Within rev-vdW-DF2//r2SCAN+rVV10, the etch step *RuOF2 + *F → RuOF3(g) (the Ru is an adatom, and takes F from the terrace) on Ru(0001) with a terrace F coverage of 4.0 nm⁻² (lateral cell area of 1.01 nm²) (remark: not checked against measurements; other bonds change too) is found to have a reaction energy to the adsorbed products, before desorption of 0.07 eV.
The reaction nPrCOOH → C4H7O2* + H* (by C-H scission; nPrCOOH = butanoic acid) on clean (110) facet of Mo (lateral cell area: 1.12 nm²) was studied in rev-vdW-DF2//r2SCAN+rVV10 (remark: not checked against measurements), where its ΔE_rxn (separated reactants → adsorbed products, surface annealed) equals -1.91 eV.